Calculated properties

As measured, unstrained TiO2 (anatase, I41/amd) has an electron mass of 1 m_e (smallest effective mass, slightly oxygen-deficient). GLLB-SC gives anatase TiO₂ (I4₁/amd) (sheared by +2.25% between the [001] and [100] axes) an electron band mass of 0.81 m_0.

PBEsol predicts that tetragonal HfAgBaNaS₄ (P-42c) has an electron band mass of 0.75 m_0.

PBEsol predicts that CdCN2 (R-3m) (-2.4% biaxial strain in the (0001) plane, other dimensions held) has an electron band mass of 0.72 m_0.

rev-vdW-DF2 gives orthorhombic SnO (Pmn2₁) (remark: doubtful: the differences between the cells may be largely numerical noise or rounding) an electron band mass of 0.34 m_0.